Simulation summary

monoclinic SrZn2Cl5F [Cm] was studied in r2SCAN, where its energy of formation equals -1.99 eV/atom.

hexagonal Sr2Ag2PAs [P-6m2] was studied in r2SCAN, where its energy of formation equals -0.91 eV/atom.

Within rVV10, monoclinic Bi2Sb2S2TeSe3 [Cm] is found to have an energy of formation of -0.33 eV/atom.

orthorhombic bismuth oxysulfide [Pnnm] was studied in BLYP (remark: doubtful: it includes the strain energy of another functional's geometry), where its energy of formation equals -0.86 eV/atom.

Within PBEsol, NaZnAs [P4/nmm] is found to have an energy of formation of -0.39 eV/atom.

monoclinic Ca4Sn2SeO7 [Pm] was studied in HSE06, where its energy of formation equals -2.27 eV/atom.

Within PBEsol, Rb4Na2AsP [P-6m2] is found to have an energy of formation of -0.28 eV/atom.

Within SOGGA, orthorhombic MgCdZn3O5 (magnesium cadmium zinc oxide) [Imm2] is found to have an energy of formation of -1.55 eV/atom.

monoclinic ordered GeS1.5Te0.5 [Pm] was studied in BEEF-vdW, where its energy of formation equals -0.12 eV/atom.

tetragonal dizirconium silicide [I4/mcm] was studied in PET-OMat-S (machine-learned potential), where its energy of formation equals -0.79 eV/atom. As measured, Zr2Si (I4/mcm) has a formation enthalpy of -209.2 kJ/mol.

Within r2SCAN, TiVCN [P4mm] is found to have an energy of formation of -1.18 eV/atom.

Within PBEsol, V2CO [R3m] is found to have an energy of formation of -1.23 eV/atom.

Within PBEsol, monoclinic Ag4SiGeTe6 [Cm] is found to have an energy of formation of -0.02 eV/atom.

Within MACE-MPA-0 (machine-learned potential), In2NP [Pmm2] is found to have an energy of formation of 0.02 eV/atom.

AlB2-type scandium diboride [P6/mmm] was studied in PBEsol, where its energy of formation equals -0.89 eV/atom. Measurements on it find a formation enthalpy of -307 kJ/mol (AlB2 type, solution calorimetry).

monoclinic ordered Tl2S0.5Se0.5 [C2/m] was studied in LDA (remark: doubtful: it includes the strain energy of another functional's geometry), where its energy of formation equals -0.26 eV/atom.

orthorhombic intermetallic BaCuSn [Imm2] was studied in PET-OMat-S (machine-learned potential), where its energy of formation equals -0.36 eV/atom.

trigonal Ca2Zn2O2SeTe [P3m1] was studied in r2SCAN+D4 (remark: doubtful: it includes the strain energy of another functional's geometry), where its energy of formation equals -1.90 eV/atom.

monoclinic CsRbCdZn2O4 [Cm] was studied in PBEsol, where its energy of formation equals -1.30 eV/atom.

tetragonal K2Na2SeTe [P4mm] was studied in PET-OMat-S (machine-learned potential), where its energy of formation equals -1.05 eV/atom.

rhombohedral BaCaBiBr (barium calcium bismuth bromide) [R-3m] was studied in PBEsol, where its energy of formation equals -1.49 eV/atom.

Within HSE06, Nb3VO10 [P1] is found to have an energy of formation of -2.61 eV/atom.

Within HSE06, tetragonal intermetallic GdGaAl3 [I4mm] is found to have an energy of formation of -0.36 eV/atom.

Within r2SCAN+SOC, orthorhombic HfWNb2C4 (hafnium tungsten niobium carbide) [Pmmm] is found to have an energy of formation of -0.59 eV/atom.